Computed values

* Co2UP2 (P4/nmm): DFT-r2SCAN minimum Co–P interatomic distance 2.21 angstrom, minimum U–Co interatomic distance 2.96 angstrom
* Na3SiSe4 (P21/c): r2SCAN+rVV10 minimum Si–Se interatomic distance 2.23 angstrom, minimum Na–Se interatomic distance 2.82 angstrom
* InMg2AgS4 (I-42m): DFT-r2SCAN minimum Mg–S interatomic distance 2.45 angstrom, minimum In–S interatomic distance 2.47 angstrom, minimum Ag–S interatomic distance 2.57 angstrom
* LiNbO3-type magnesium metastannate: DFT-r2SCAN minimum Sn–O interatomic distance 2.03 angstrom, minimum Mg–O interatomic distance 2.04 angstrom
* CaC2O4 (calcium oxalate) (Pmna): DFT-r2SCAN minimum C–O interatomic distance 1.24 angstrom, minimum Ca–O interatomic distance 2.33 angstrom
* IrSiSe (P21/c): DFT-r2SCAN minimum Ir–Si interatomic distance 2.33 angstrom, minimum Si–Se interatomic distance 2.44 angstrom
* BaTeO3 (barium tellurite) (P21/m): DFT-r2SCAN minimum Te–O interatomic distance 1.87 angstrom, minimum Ba–O interatomic distance 2.76 angstrom
* CaIn2P2 (P63/mmc): DFT-r2SCAN minimum In–P interatomic distance 2.62 angstrom, minimum Ca–P interatomic distance 2.95 angstrom